We ran SevenNet-l3i5 (machine-learned potential) on a (010) slab of Ni-Cu-Al compound Ni5CuAl6 in Cmmm (18.3 Å thick film) and found that its E_surf is 1.53 J/m2.

When Co4Ni2PtCu5 in Pmm2 is calculated with EAM (force field), the average volume per atom is 11.5 Å³ per atom.

When Pb(In) in half-Heusler SnInLi (site fraction 1/8) is calculated with PW91, the density of electronic states g(E) within roughly 0.4 eV on either side of the Fermi level is 0.202 states/eV per atom.

We ran rVV10 on a neutral O interstitial in TaMoSe3Te in P3m1 (24-atom cell) (remark: doubtful: the average over energy may be far from the value at the Fermi level itself, and can even change the other way) and found that its density of electronic states g(E) within roughly 0.4 eV on either side of the Fermi level is 0.435 states/eV per atom.

When CuFe2O4 (cupric ferrite) in Fd-3m is calculated with DFT (PBEsol), the a is 8.054 Å, the density ρ is 6.082 g/cm^3, the mean distance to the closest neighbouring atom is 1.914 Å and the mean Cu–neighbor distance (4 nearest neighbors) is 1.934 Å. Experiment gives CuFe2O4 (Fd-3m) a = 8.37 Å (spinel, quenched) and a density of 5.42 g/cm³ (cubic spinel, X-ray density).

When Ta substituting for Nb in HfNbGa4 in Pmmm (1 in 6) is calculated with DFT (PBE), the density of electronic states g(E) within roughly 0.4 eV on either side of the Fermi level is 0.463 states/eV per atom.

We ran DFT (PBE) on Sc(Zr) (next to 2 C and 4 N) in Zr2CN in P4/mmm (site fraction 1/16) (remark: doubtful: it includes the strain energy of another functional's geometry) and found that its substitution energy is -0.16 eV.

When the wurtzite aluminium arsenide (10-10) surface (14.0 Å thick film) is calculated with HSE06@PBE, the theoretical Eg^dir is 2.370 eV. Measurements on bulk AlAs (phase not stated) find a smallest direct gap of 3.1 eV (2 K).

When an ultrathin sheet of MoS2 (moly disulfide) is calculated with DFT (PBEsol), the electron affinity (EA) is 4.31 eV.

We ran DFT (PBE) on Sb2SeTe2 in Cm and found that its a is 21.23 Å, its b-axis lattice constant is 4.241 Å, its lattice constant c is 7.324 Å, its density ρ is 5.857 g/cm^3, its mean distance to the closest neighbouring atom is 2.959 Å and its conventional-cell β is 96.63 °.

When the tantalum molybdenum nitride TaMo3N4 in P-3m1 is calculated with DFT (PBE), the a is 2.875 Å and the lattice constant c is 11.52 Å.

We ran PET-OMat-S (machine-learned potential) on Li(Cd) in greenockite (cadmium monosulfide) (site fraction 1/18) and found that its substitution energy is -0.54 eV.

We ran revPBE on a sheet of Cr2O2BrCl and found that its maximum atom-resolved spin moment is 2.401 Bohr magnetons.

When a sheet of BiSbI6 in R3 (3 layers) is calculated with PBE+D3, the electron affinity (EA) is 3.94 eV.

We ran DFT (PBEsol) on the hafnium titanium carbide HfTiC in R3m and found that its a is 3.165 Å, its lattice constant c is 14.90 Å, its density ρ is 9.187 g/cm^3, its mean distance to the closest neighbouring atom is 2.156 Å and its min. internuclear distance is 2.108 Å.

We ran SCAN on HgZnB4C2Si2 in Pm and found that its density of electronic states g(E) within roughly 0.4 eV on either side of the Fermi level is 0.107 states/eV per atom.